Simulation summary

1. near-interface dangling-bond defect on a Si atom bonded to three other Si atoms, in La-doped HfO₂/SiO₂ on (001) silicon, d = 0.7 Å into Si, interface 1: upper Si(001)/SiO₂: r²SCAN (remark: one site in one model; shallow levels aren't counted) stable charge with the Fermi level at the VBM of Si 0.00 e, stable charge with the Fermi level at the CBM of Si -1 e
2. interstitial H near the SiO₂/Si(111) interface, 2.5 Å into Si, measured from interface 2, 2 Si bonds (q = +1), 1 Si bonds (q = -1): r²SCAN (remark: one site in one model; shallow levels aren't counted) stable charge with the Fermi level at the VBM of Si 1 e, stable charge with the Fermi level at the CBM of Si -1 e
3. interstitial H near the interface of Si4O5N2 on Si(001), 1.3 Å into the Si from interface 1, bonded to 1 Si at charge +1, bonded to 1 Si at charge -1: HISS (remark: one site in one model; shallow levels aren't counted; includes a wider rearrangement of the stack; its depth differs with its charge) stable charge with the Fermi level at the VBM of Si 1 e, stable charge with the Fermi level at the CBM of Si -1 e
4. interstitial H near the interface of Si3N4 on Si(001), 1.5 Å into the amorphous Si3N4 from interface 1, bonded to 1 N at charge +1, bonded to 1 Si at charge -1: HISS (remark: one site in one model; shallow levels aren't counted) stable charge with the Fermi level at the VBM of Si 1 e, stable charge with the Fermi level at the CBM of Si -1 e